Computed values

According to r2SCAN-D4//ωB97X-D3(BJ), dissociative electron attachment to gas-phase BCl2(NCO) yielding Cl⁻ and BCl(NCO) (remark: not checked against measurements) has a thermochemical reaction threshold ΔE(0 K) of 1.36 eV.

At the r2SCAN-D4//ωB97X-D3(BJ) level, the gas-phase electron-impact dissociative ionization GaH(OH2) + e⁻ → H2O⁺ + GaH + 2e⁻ (remark: not checked against measurements) shows a thermochemical reaction threshold ΔE(0 K) of 12.67 eV.